With r²SCAN+U, we obtain for CoO$_{6}$RuZr [No. 10] a density of 5.95 g/cc and a decomposition energy (negative if stable) of 78 meV atom⁻¹.
With r²SCAN+rVV10, we obtain for NbSe$_{3}$Sr [No. 62] a density of 5.58 g/cc, a decomposition energy (negative if stable) of 155 meV atom⁻¹, an E$_{coh}$ per atom of 4.77 eV atom⁻¹ and a D(E$_{F}$) of 0.46 per eV per atom.